{"compound": "Ta₁₂IrRh₃", "space_group": "Fm-3", "method": "OFR2", "remark": "doubtful: it includes the strain energy of another functional's geometry", "energy of mixing from Ta3Ir and Ta3Rh in the Pm-3n structure [meV/atom]": 0.249}